DFT results

DFT (r2SCAN) gives NaAuIn2 (Cmcm) a ρ(300 K) of 18.4 micro-ohm cm.

DFT (r2SCAN) gives Y2Co2NiB6 (Cmmm) a ρ(300 K) of 25.2 micro-ohm cm.

DFT (r2SCAN) gives Y4PtAg3 (Im-3m) a ρ(300 K) of 21.6 micro-ohm cm.